SiC [F-43m], Si-site Hf at the (111) ISF, q = 0, with respect to the same defect in the bulk
functional: PBEsol on rescaled r²SCAN geometries (VASP)
remark: not checked against measurements
E_site at d = 0.3 Å from the fault center (cation-face side, hexagonal layer): -0.151 eV
segregation energy E_seg (negative if favourable) in locally hexagonal stacking, 2.2 Å from the fault centre on the anion-face side: 0.014 eV
site energy ΔE in a cubic stacking environment, 2.8 Å from the centre of the planar defect towards the cation-terminated face: -0.173 eV